Computed values

| compound | case | method | remark | result |
|---|---|---|---|---|
| GaF₃(011̄2) (5-fold-coordinated site) | ligand transfer F* + AlCl(CH3)2 → CH3* + AlFCl(CH3), which hands CH3 to a top Ga atom (originally bonded to 5 F), 2.01 nm² surface cell | RPBE//r2SCAN+rVV10 | not checked against measurements | ΔE of the deepest bound state found vs. the separated reactants -1.81 eV; reaction energy from the deepest bound state found to the separated products 1.49 eV |
| ZnF₂(110) surface | ligand transfer F* + AlCl(CH3)2 → CH3* + AlFCl(CH3), which hands CH3 to a top Zn atom (originally bonded to 5 F), 1.65 nm² surface cell | RPBE//r2SCAN+rVV10 | not checked against measurements | ΔE of the deepest bound state found vs. the separated reactants -1.00 eV; reaction energy from the deepest bound state found to the separated products 1.26 eV |
| fluorinated hexagonal wurtzite (P6_3mc) ZnO(101̄0) with 11.9 F/nm² | ligand transfer F* + GeCl4 → Cl* + GeFCl3, which hands Cl to a top Zn atom (originally bonded to 4 F and 1 O), 1.34 nm² surface cell | RPBE//r2SCAN+rVV10 | not checked against measurements; the surface is metastable, as it has a lower form | ΔE of the deepest bound state found vs. the separated reactants 0.16 eV; reaction energy from the deepest bound state found to the separated products -0.48 eV |
| (011̄2) face of α-AlF₃ after addition of one AlF₃ formula unit | ligand transfer F* + NbCl5 → Cl* + NbFCl4, which hands Cl to the added Al atom (originally bonded to 5 F), 1.92 nm² surface cell | r2SCAN+rVV10 | not checked against measurements | ΔE of the deepest bound state found vs. the separated reactants -1.94 eV; reaction energy from the deepest bound state found to the separated products 2.01 eV |
| amorphous HfF₄ model | ligand transfer F* + Al(CH3)3 → CH3* + AlF(CH3)2, which hands CH3 to a top Hf atom (originally bonded to 6 F), 1.39 nm² surface cell | rev-vdW-DF2//r2SCAN+rVV10 | not checked against measurements; one site of one small amorphous model | ΔE of the deepest bound state found vs. the separated reactants -1.40 eV; reaction energy from the deepest bound state found to the separated products 1.56 eV |
| amorphous Al2O3 with 7.2 F per nm² | ligand transfer F* + SiHCl(CH3)2 → Cl* + SiHF(CH3)2, which hands Cl to a top Al atom (originally bonded to 2 O and 2 F), 1.11 nm² cell | r2SCAN+rVV10 | not checked against measurements; one patch of a glass that a learned potential made; the surface is metastable, as it has a lower form | ΔE of the deepest bound state found vs. the separated reactants -1.27 eV; reaction energy from the deepest bound state found to the separated products 1.11 eV |
| ScF₃(100) surface at a six-coordinate site | ligand transfer F* + Hacac → acac* + HF, which hands acac to a top Sc atom (originally bonded to 6 F), 1.62 nm² surface cell | RPBE//r2SCAN+rVV10 | not checked against measurements | ΔE of the deepest bound state found vs. the separated reactants -0.87 eV; reaction energy from the deepest bound state found to the separated products 0.72 eV |
| fluorinated β-Ga₂O₃(010) with 11.6 F/nm² | ligand transfer F* + GeCl4 → Cl* + GeFCl3, which hands Cl to a top Ga atom (originally bonded to 3 F and 2 O), 1.37 nm² surface cell | RPBE//r2SCAN+rVV10 | not checked against measurements; the surface is metastable, as it has a lower form | ΔE of the deepest bound state found vs. the separated reactants 0.27 eV |
| LiF(100) surface | ligand transfer F* + BBr3 → Br* + BFBr2, which hands Br to a top Li atom (originally bonded to 5 F), 1.18 nm² surface cell | ωB97M-V//r2SCAN+rVV10 | not checked against measurements | ΔE of the deepest bound state found vs. the separated reactants -1.31 eV; reaction energy from the deepest bound state found to the separated products 0.88 eV |
| β-PbF₂ (111) facet | ligand transfer F* + SiCl2(CH3)2 → Cl* + SiFCl(CH3)2, which hands Cl to a top Pb atom (originally bonded to 7 F), 1.35 nm² surface cell | HSE06-D3(BJ)//r2SCAN+rVV10 | not checked against measurements | ΔE of the deepest bound state found vs. the separated reactants -1.40 eV |
| β-ZrF4(100) | ligand transfer F* + AlCl(CH3)2 → Cl* + AlF(CH3)2, which hands Cl to a top Zr atom (originally bonded to 6 F), 1.54 nm² cell | r2SCAN+rVV10 | not checked against measurements | ΔE of the deepest bound state found vs. the separated reactants -2.00 eV; reaction energy from the deepest bound state found to the separated products 2.04 eV |
| fluorinated monoclinic HfO2(-111), with 18.3 F per nm² | ligand transfer F* + AlCl3 → Cl* + AlFCl2, which hands Cl to a top Hf atom (originally bonded to 5 F and 3 O), 1.31 nm² cell | r2SCAN+rVV10 | not checked against measurements; the starting site has a lower form; the surface is metastable, as it has a lower form | ΔE of the deepest bound state found vs. the separated reactants -1.79 eV |
| MgF₂(110) surface | ligand transfer F* + SiCl2(CH3)2 → Cl* + SiFCl(CH3)2, which hands Cl to a top Mg atom (originally bonded to 5 F), 1.58 nm² surface cell | rev-vdW-DF2//r2SCAN+rVV10 | not checked against measurements | ΔE of the deepest bound state found vs. the separated reactants -1.21 eV |